r2SCAN, against HSE06's band edges run on Y2HfO5 [Cmcm], Cl_i defect finished: defect donor level below the conduction band edge = 4.28 eV, acceptor level position above Ev = 1.51 eV, distance of the deepest charge transition level from the closer band edge = 1.51 eV
r2SCAN, against HSE06's band edges run on Y3ScO6 [Ia-3], Cr_Y defect finished: defect donor level below the conduction band edge = 3.11 eV, acceptor level position above Ev = 4.08 eV, distance of the deepest charge transition level from the closer band edge = 2.25 eV, defect luminescence band maximum = 1.77 eV, classical capture barrier = 0.58 eV
r2SCAN, against HSE06's band edges run on cubic perovskite BaZrO3, F_i defect finished: defect donor level below the conduction band edge = 2.64 eV, acceptor level position above Ev = 2.04 eV, distance of the deepest charge transition level from the closer band edge = 2.04 eV
r2SCAN, against HSE06's band edges run on SnGe2Si [I-42d], Co_i defect finished: defect donor level below the conduction band edge = 0.43 eV, acceptor level position above Ev = 0.73 eV, distance of the deepest charge transition level from the closer band edge = 0.43 eV
r2SCAN, against HSE06's band edges run on GaN, Cr_Ga defect finished: defect donor level below the conduction band edge = 0.85 eV, distance of the deepest charge transition level from the closer band edge = 0.85 eV
r2SCAN, against HSE06's band edges run on Rh2O3(II)-type Al2O3, Co_Al defect finished: defect donor level below the conduction band edge = 5.93 eV, acceptor level position above Ev = 3.71 eV, distance of the deepest charge transition level from the closer band edge = 3.71 eV
r2SCAN+rVV10, against HSE06's band edges run on Mg3Se2S [Cc], vanadium dopant on a Mg site finished: defect donor level below the conduction band edge = 1.67 eV, distance of the deepest charge transition level from the closer band edge = 1.67 eV
r2SCAN+rVV10, against HSE06's band edges run on chalcopyrite CdSnSb2, Zn_i defect finished: defect donor level below the conduction band edge = 0.06 eV, distance of the deepest charge transition level from the closer band edge = 0.06 eV
r2SCAN, against HSE06's band edges run on BiTa7O19 [P-6c2], As_i defect finished: defect donor level below the conduction band edge = 1.12 eV, acceptor level position above Ev = 3.29 eV, distance of the deepest charge transition level from the closer band edge = 1.83 eV
a hydrogen-like model (on r2SCAN's band mass) run on MgTa2N4 [Cmcm], Cu_i defect (remark: a hydrogen-like estimate) finished: defect donor level below the conduction band edge = 0.00 eV
r2SCAN, against HSE06's band edges run on Bi2WO6 [Pca21], Co on Bi's site finished: defect donor level below the conduction band edge = 2.33 eV, acceptor level position above Ev = 1.57 eV, distance of the deepest charge transition level from the closer band edge = 1.57 eV
r2SCAN, against HSE06's band edges run on Cu2CdGeSe2S2 [C2], As_S defect finished: defect donor level below the conduction band edge = 0.65 eV, acceptor level position above Ev = 0.54 eV, distance of the deepest charge transition level from the closer band edge = 0.54 eV
r2SCAN, against HSE06's band edges run on Zn4Ta2O9 [P-3c1], Ti_Zn defect finished: defect donor level below the conduction band edge = 0.49 eV, Ti defect level depth (deepest level) = 1.37 eV, acceptor level position above Ev = 4.75 eV
r2SCAN, against HSE06's band edges run on X2-Y2SiO5 [C2/c], B_Si defect finished: defect donor level below the conduction band edge = 4.86 eV, acceptor level position above Ev = 1.65 eV, distance of the deepest charge transition level from the closer band edge = 1.65 eV, defect luminescence band maximum = 3.48 eV, classical capture barrier = 2.10 eV
r2SCAN, against HSE06's band edges run on CdZnSi2P4 [I-4], Ag on Cd's site finished: defect donor level below the conduction band edge = 1.93 eV, distance of the deepest charge transition level from the closer band edge = 0.63 eV, acceptor level position above Ev = 0.63 eV, classical capture barrier = 3.78 eV, photon energy at the acceptor emission maximum = 1.38 eV
a hydrogen-like model (on r2SCAN+rVV10's band mass) run on ZnInAsSe [R3m], Cu_i defect (remark: a hydrogen-like estimate) finished: defect donor level below the conduction band edge = 0.01 eV, distance of the deepest charge transition level from the closer band edge = 0.01 eV
a hydrogen-like model (on r2SCAN's band mass) run on Ag2HgGeSeS3 [Cm], Cd on Ag's site (remark: a hydrogen-like estimate) finished: defect donor level below the conduction band edge = 0.01 eV, distance of the deepest charge transition level from the closer band edge = 0.01 eV
r2SCAN, against HSE06's band edges run on InS [Pnnm], V on In's site finished: defect donor level below the conduction band edge = 1.83 eV, acceptor level position above Ev = 1.55 eV, distance of the deepest charge transition level from the closer band edge = 0.65 eV
r2SCAN, against HSE06's band edges run on monoclinic LaTaO4, Co_i defect finished: defect donor level below the conduction band edge = 0.96 eV, distance of the deepest charge transition level from the closer band edge = 1.97 eV, acceptor level position above Ev = 4.06 eV
a hydrogen-like model (on r2SCAN's band mass) run on chalcopyrite CdGeAs2, Ag_i defect (remark: a hydrogen-like estimate) finished: defect donor level below the conduction band edge = 0.00 eV, distance of the deepest charge transition level from the closer band edge = 0.00 eV
r2SCAN+rVV10, against HSE06's band edges run on Sn(SCN)F [Pnma], interstitial Li finished: defect donor level below the conduction band edge = 1.00 eV, distance of the deepest charge transition level from the closer band edge = 1.00 eV
r2SCAN, against HSE06's band edges run on orthorhombic CaTiO3, Ni_i defect finished: defect donor level below the conduction band edge = 0.46 eV, distance of the deepest charge transition level from the closer band edge = 1.25 eV
r2SCAN, against HSE06's band edges run on Cu2HgGeSeS3 [Cm], Ni_Cu defect finished: defect donor level below the conduction band edge = 0.33 eV, distance of the deepest charge transition level from the closer band edge = 0.33 eV, classical capture barrier = 0.50 eV, photon energy at the acceptor emission maximum = 0.49 eV
r2SCAN, against HSE06's band edges run on corundum-type Mg4Ta2O9 [P-3c1], interstitial Li finished: defect donor level below the conduction band edge = 1.04 eV, distance of the deepest charge transition level from the closer band edge = 1.04 eV
r2SCAN, against HSE06's band edges run on MgGa2GeN4 [I-42m], Ni_i defect finished: defect donor level below the conduction band edge = 1.13 eV, distance of the deepest charge transition level from the closer band edge = 1.20 eV
r2SCAN, against HSE06's band edges run on Cu2ZnSiSe2S2 [C2], Mo_Cu defect finished: defect donor level below the conduction band edge = 0.59 eV, acceptor level position above Ev = 1.47 eV, defect luminescence band maximum = 1.04 eV
a hydrogen-like model (on r2SCAN's band mass) run on Cu2In2TeS3 [C2], interstitial Ag (remark: a hydrogen-like estimate) finished: defect donor level below the conduction band edge = 0.01 eV, distance of the deepest charge transition level from the closer band edge = 0.01 eV
a hydrogen-like model (on r2SCAN's band mass) run on Ag2MgGeO4 [I-4], Zn_i defect (remark: a hydrogen-like estimate) finished: defect donor level below the conduction band edge = 0.05 eV, distance of the deepest charge transition level from the closer band edge = 0.19 eV
r2SCAN, against HSE06's band edges run on Sr2HfO4 [P4_2/ncm], Sn_Hf defect finished: defect donor level below the conduction band edge = 4.74 eV, acceptor level position above Ev = 5.10 eV, distance of the deepest charge transition level from the closer band edge = 0.68 eV, defect luminescence band maximum = 3.42 eV, classical capture barrier = 2.23 eV
r2SCAN+rVV10, against HSE06's band edges run on PdSiSe3 [C2/m], P_i defect finished: defect donor level below the conduction band edge = 1.36 eV, acceptor level position above Ev = 1.21 eV, distance of the deepest charge transition level from the closer band edge = 0.62 eV
r2SCAN, against HSE06's band edges run on SnV4O12 [C2], Mn_V defect finished: defect donor level below the conduction band edge = 2.82 eV, acceptor level position above Ev = 3.23 eV, distance of the deepest charge transition level from the closer band edge = 1.42 eV, defect luminescence band maximum = 2.08 eV, classical capture barrier = 1.49 eV
r2SCAN, against HSE06's band edges run on Bi2ZrO5 [Pnma], P_i defect finished: defect donor level below the conduction band edge = 0.21 eV, acceptor level position above Ev = 2.19 eV, distance of the deepest charge transition level from the closer band edge = 0.21 eV